| Crystal | Symmetry | Case | Method | Mean distance to the nearest neighbour [Å] | Mean distance from the Pd site to its 12 nearest neighbours [Å] |
|---|---|---|---|---|---|
| MnFePd6 | P4/mmm | on the lattice of MnFeNi6 | DFT-PBEsol | 2.474 | 2.479 |